1. a-In–Ga–Zn–O with cation ratio In:Ga:Zn = 3:1:2, O atom (bonded to 2 In, 1 Ga and 1 Zn at 1.98 to 2.26 Å), defect-free, quenched sample 6: LAK on r2SCAN geometries (remark: such values missed their lab check; a learned potential made the glass; the sign means little, as η is near 1) quadrupole coupling C_Q of ¹⁷O -0.99 MHz
2. Al-for-Mo substitution in a metal-insulator-metal structure (Mo(110) electrodes, amorphous Al₂O₃, 6.2 excess O per nm²), 1.0 Å from the electrode's outer plane at interface 1, at a site bonded to 6 Mo + 3 O, 8.9×10¹³ per cm²: HSE06 hybrid DFT (remark: one site in one model; only its sign was checked against measurements) shift of the electron barrier (positive if the effective work function rises) -0.05 eV
3. amorphous In-Ga-Zn oxide (In:Ga:Zn = 2:1:1), O atom (bonded to 4 In; 2.62 Å from the defect) at an O vacancy (charge +2; the missing O was bonded to 3 In and 1 Zn; nearest metals In at 2.2 Å, In at 2.6 Å, Zn at 2.7 Å, In at 2.7 Å and In at 3.3 Å): r2SCAN meta-GGA (remark: such values missed their lab check; a learned potential made the glass; includes a lasting rearrangement of the glass) quadrupole coupling C_Q of ¹⁷O 3.00 MHz, field-gradient asymmetry η 0.88
4. the gas-phase reaction Ca(iPr-fmd)2 → Ca(iPr-fmd) + iPr-fmd, iPr-fmd: N,N'-diisopropylformamidinato: a collision-limit estimate on ωB97M-V//PBE0-D3(BJ) (remark: not checked against measurements) log10 of an upper bound on the high-pressure rate constant in s⁻¹ (200 °C) -29.0, log10 of an upper bound on the high-pressure rate constant in s⁻¹ (300 °C) -20.3, log10 of an upper bound on the high-pressure rate constant in s⁻¹ (400 °C) -14.1
5. dissociative attachment of a free electron to an isolated GeCl molecule producing Ge and Cl⁻: ωB97M-V//ωB97X-D3(BJ) (remark: not checked against measurements; an atom's spin-orbit lowering may be too small) thermochemical threshold energy at 0 K 0.48 eV
6. W on Si's site in a stack of amorphous SiO2 between W(110) electrodes with 1.8 more O per nm², 2.2 Å from the electrode's outer plane at interface 1, at a site bonded to 4 O, 8.8×10¹³ per cm²: LAK (remark: one site in one model; the defect moves or rebonds away from this site; includes another atom's leaving its site; includes a wider rearrangement of the stack; another form of the defect shifts it differently; only its sign was checked against measurements) shift of the electron barrier (positive if the effective work function rises) 0.29 eV
7. 6-atom Rh cluster on hydroxylated α-Al₂O₃(0001), with 15.3 bridging OH per nm², unreacted with the surface: HSE06+D3(BJ)//r2SCAN+rVV10 (remark: the same calculation in r2SCAN+rVV10 missed its lab check; the program warned about an electronic state; the flat form isn't level) energy of the heaped or upright form less the flat-lying form -2.40 eV
8. substitutional Ta atom in the top layer of Rh(100): BEEF-vdW on rescaled rev-vdW-DF2 geometries (remark: the same calculation in rev-vdW-DF2 missed its lab check on pure metals) substitution energy (Ta taken from solid Ta, Rh returned to solid Rh) -1.25 eV, segregation energy (from the like site 3.7 Å deep, negative if this site is favored) 0.63 eV
9. Al vacancy on Al/Y-terminated C15 Al2Y(110), ideal cut, lowest-energy termination: RPBE (remark: not checked against measurements; its lowest form is Y vacancy plus Y on Al's site; uses lower magnetic states in which it wasn't relaxed; this ideal face wouldn't be stable in equilibrium) effective formation energy (against the bulk, stoichiometric crystal at 300 °C) 0.47 eV
10. iron-doped HfO₂ in the polar Pca2_1 phase, Fe on 18.8% of cation sites with compensating V_O on 4.69% of O sites, stress-free, one quasi-random Hf26Fe6O61 cell, uniform polarization reversal through the tetragonal structure: HSE06 on r2SCAN+rVV10 geometries (remark: not checked against measurements; the tetragonal structure is distorted; the reversed state isn't stable) barrier to reach the tetragonal phase 26.0 meV per formula unit
11. Lu-Nb co-doped m-HfO₂ (P21/c), 3.12 cat% Lu and 3.12 cat% Nb, stress-free, one quasi-random Hf30LuNbO64 cell: r2SCAN meta-GGA (remark: not checked against measurements) computed band gap (counting any defect levels) 3.39 eV
12. Pt(111)/w-Al₀.₆₇Sc₀.₃₃N(0001)/Pt(111) capacitor in short circuit, 8 cation planes thick, ordered alloy with zigzag chains of the rarer cation, fcc Pt strained to fit the film, abrupt single-domain model, with 1/3 N removed and 1/3 O added for each outermost cation at its top interface: RPBE on r2SCAN+rVV10 geometries (remark: not checked against measurements; such voltages were far off in lab checks, mostly with the wrong sign) built-in voltage (top electron barrier minus bottom, at zero displacement field) -0.24 V
13. p(2×1)-O/Mo(110) (0.5 ML, threefold hollow), C atom (in C2H6N; bonded to 3 H and N; one of 2 alike) of reacted ZrCp(NMe2)3 (split into C9H17N2Zr (on Mo and O) and C2H6N (on Mo)), coverage 0.89 per nm²: PBEsol ΔSCF on r2SCAN+rVV10 geometries (remark: its lab check passed, but had no case like this; other products may be lower) core-level C 1s binding energy (from the Fermi level, calibrated to one measured line) 285.23 eV
14. gas-phase dissociative ionization e⁻ + AlMeI2 → AlI2 + CH3⁺ + 2 e⁻: ωB97M-V//ωB97X-D3(BJ) (remark: not checked against measurements) thermochemical threshold energy at 0 K 13.22 eV
15. hydroxylated monoclinic ZrO2(-111), with 4.5 bridging OH per nm², surface Zr atom (bonded to 6 O, and to O of the adsorbate; 1.8 Å below the adsorbate-free surface's top heavy atom) beside reacted MeSO3H (split into CH3O3S (on Zr) and H (on O)), coverage 0.75 per nm²: HSE06 ΔSCF on r2SCAN+rVV10 geometries (remark: its lab check passed, but had no case like this; its calibration, in a metal, may not carry over; other products may be lower; less sure for a transition metal in a compound) core-level Zr 3d5/2 binding energy (from the vacuum level of the adsorbate-free surface, calibrated to one measured line) 186.31 eV
16. gaseous Ru(allyl)I(CO)2, name: (allyl)dicarbonyliodoruthenium: ωB97M-V//ωB97X-D3(BJ) I 5p share of the orbital emptied by vertical ionization 77 %, Ru 4d share of the orbital emptied by vertical ionization 16 %, C 2p share of the orbital emptied by vertical ionization 5 %, root-mean-square radius of the orbital emptied by vertical ionization 1.9 Å
17. polar orthorhombic (space group No. 29) Hf₀.₅Zr₀.₅O₂ with Si on 3.12% of cation sites and uncompensated V_O on 3.12% of the O sublattice, stress-free, one quasi-random Zr16Hf15SiO62 cell, single domain, axis 1 the long one and 3 along the polarization as counted from fluorite: r2SCAN meta-GGA (remark: not checked against measurements) piezoelectric constant e33 -1.14 C/m², piezoelectric constant e31 -1.80 C/m², piezoelectric constant e32 -1.76 C/m², piezoelectric constant e15 -0.26 C/m², piezoelectric constant e24 0.58 C/m²
18. zinc(II) oxide, N substituting for O adjacent to the O vacancy, charge 0, spin 1/2, about Cs symmetry, nucleus: O with 4 Zn at 1.94 to 1.99 Å, 1.94 Å from the atom with the most spin, mean of 2 alike, the higher in isotropic coupling's size of 2 such: DD-PBE0 on HSE06 geometries (remark: this charge is never the stable one) isotropic ¹⁷O hyperfine coupling a -18.2 MHz, axial ¹⁷O hyperfine coupling b (A∥ = a + 2b) -3.94 MHz, quadrupole coupling eQVzz/h of ¹⁷O -0.85 MHz, net spin on the atom (in its Voronoi cell) 0.026 electrons
19. the gas-phase dissociative ionization e⁻ + CrCp → Cr⁺ + Cp + 2 e⁻: B2GP-PLYP-D3(BJ)//ωB97X-D3(BJ) (remark: not checked against measurements) thermochemical threshold energy at 0 K 9.28 eV
20. tetragonal (P42/nmc) ZrO2 with N on 3.12% of the anion sites and F on 3.12% of the anion sites, stress-free, Zr32O60N2F2 cell: DFT-LDA (remark: the same calculation in r2SCAN+rVV10 missed its lab check) mean static permittivity (at fixed strain) 41.9, lowest principal static permittivity (at fixed strain) 21.2, middle principal static permittivity (at fixed strain) 50.6, highest principal static permittivity (at fixed strain) 54.1
21. amorphous Ga2O3, Ga atom (with a share of the trapped electrons; neighbours O at 1.90, 1.91 and 1.92 Å; nearest metal Ga at 2.41 Å; 1.71 Å from the defect) at an O vacancy holding one H (charge -1; as H on metal; the missing O was bonded to 3 Ga; nearest metals Ga at 1.7 Å, Ga at 1.9 Å, Ga at 2.3 Å, Ga at 3.4 Å and Ga at 3.6 Å): r2SCAN meta-GGA (remark: not checked against measurements; a learned potential made the glass; metals trap two of the electrons, and in HSE06 such forms are almost never as stable as charge +1; without the cell's charged background, about 0.2 eV higher per unit of positive charge; with the core hole its sign may differ) initial-state Ga 1s binding-energy shift (relative to its element's mean in the defect-free film) -0.02 eV, initial-state Ga 1s binding-energy shift (relative to the same atom without the defect) -0.01 eV
22. HZO (Pc), S substituting for O, polar orthorhombic phase, Hf and Zr in alternate (001) planes, charge 0, on the O site with 2 Hf at 2.04 to 2.14 Å and 1 Zr at 2.17 Å, atom: Zr with 6 O at 2.03 to 2.34 Å and 1 S at 2.50 Å, 2.5 Å from the defect: PBEsol ΔSCF on r2SCAN geometries (remark: such values missed their lab check, which had only other elements) core-level Zr 3d binding-energy shift (relative to the perfect crystal) -0.36 eV
23. gas-phase dissociative ionization e⁻ + BMe2(OSiMe3) → BMe2⁺ + OSiMe3 + 2 e⁻: B2GP-PLYP-D3(BJ)//ωB97X-D3(BJ) (remark: not checked against measurements) thermochemical threshold energy at 0 K 12.44 eV
24. 3-atom iridium nucleus on clean WC(0001) (W-terminated), lowest flat-lying form: r2SCAN+rVV10 shortest Ir-Ir distance within the cluster 2.74 Å, shortest distance to a surface W atom 2.43 Å, net Bader charge on the cluster -2.30 e, net Hirshfeld spin moment on the cluster 0.0 μB, adhesion energy against the free cluster frozen in this shape (positive if bound) 17.40 eV